Calculated properties

BiSn7Ni6 [Pm], Pb dopant on a Sn site (site 5 of 7), 1 in every 14 substituted | DFT (PBEsol) | substitution energy 0.69 eV
Zn2AgY5 [Fmmm], Cd dopant on a Zn site, 1 in every 8 substituted | r2SCAN+SOC | substitution energy 0.22 eV
Ga4FeSr [Pmma], Al dopant on a Ga site (4-fold site), 1 in every 16 substituted | DFT (r2SCAN) (remark: doubtful: a label or description may not fit the structure that was computed) | substitution energy -0.07 eV
Na2RbCsS2 [P4mm], Pb dopant on a Na site, 1 in every 8 substituted | r2SCAN+rVV10 | substitution energy 2.99 eV
Rh2O3(II)-type aluminium oxide, In dopant on an Al site, 1 in every 16 substituted | MACE-MPA-0 (machine-learned potential) | substitution energy 4.48 eV
lithium monophosphide [P21/c], Mg dopant on a Li site (9-fold site), 1 in every 32 substituted | DFT (r2SCAN) | substitution energy 1.32 eV
RhScSr3O6 [R-3c], La dopant on a Sr site, 1 in every 12 substituted | DFT (PBEsol) | substitution energy 0.10 eV
ZnPbRb2F6 [Fm-3m], Cl dopant on a F site, 1 in every 24 substituted | DFT (PBEsol) | substitution energy 2.08 eV
Pb3S2Se [C2/c], I dopant on a Se site, 1 in every 6 substituted | r2SCAN+rVV10 (remark: doubtful) | substitution energy 0.32 eV
W2C [P-31m], Sc substituting for W, 1 in 18 | vdW-DF-C09 (remark: doubtful: it includes the strain energy of another functional's geometry) | substitution energy -1.65 eV
SnAsTe3, Pb dopant on an As site in a sheet, 1 in every 7 substituted | SCAN+rVV10 (remark: doubtful: it includes the strain energy of another functional's geometry) | substitution energy -0.16 eV
2H-elemental silver, Ta at a substitutional site, 1 in every 36 substituted | MACE-MPA-0 (machine-learned potential) | substitution energy 1.97 eV
In3B2As4Sb [P1], Se substituting for As (site 2 of 4), 1 in 16 | TM (remark: doubtful: it includes the strain energy of another functional's geometry) | substitution energy -0.23 eV
Mo3WS4Te4 [P-6m2], Se dopant on a S site (next to 3 Mo), 1 in every 16 substituted | vdW-DF3-opt1 | substitution energy 0.40 eV
CdZnSi2P4 [I-4], Hg substituting for Cd, 1 in 5 | hybrid DFT (HSE06) | substitution energy 0.52 eV
akimotoite (MgSiO3) [R-3], Ir substituting for Si, 1 in 14 | DFT (PBEsol) | substitution energy 7.49 eV
VGa4O8 [C2/m], Si dopant on a Ga site (4-fold site), 1 in every 8 substituted | DFT (r2SCAN) | substitution energy -2.13 eV
Al4CuPd2 [P4/mmm], Ga dopant on an Al site, 1 in every 16 substituted | PET-OMAD-S (machine-learned potential) | substitution energy 0.34 eV
NbW2TiO8 [Pmm2], Sc dopant on a W site (site 2 of 2), 1 in every 4 substituted | DFT (PBEsol) | substitution energy -6.02 eV
CuAl2-type NiTa2, Bi dopant on a Ta site, 1 in every 16 substituted | optB88-vdW (remark: doubtful: it includes the strain energy of another functional's geometry) | substitution energy 1.59 eV
Al4Pd2LaSi [P4/nmm], Ga dopant on a Si site, 1 in every 4 substituted | hybrid DFT (HSE06) | substitution energy 0.35 eV
Ir4MgSr2Sb3 [P-4m2], Sn dopant on a Sb site (5-fold site), 1 in every 12 substituted | r2SCAN+SOC (remark: doubtful: it includes the strain energy of another functional's geometry) | substitution energy 0.16 eV
Ti3ZrGe3Si5 [P2], Al dopant on a Ge site (next to 2 Ge, 7 Si, 3 Ti and 2 Zr), 1 in every 9 substituted | hybrid DFT (HSE06) | substitution energy 0.29 eV
HgSn2Pb3Te6 [Pm], Ga dopant on a Pb site (site 2 of 3), 1 in every 6 substituted | DFT (PBEsol) | substitution energy 0.53 eV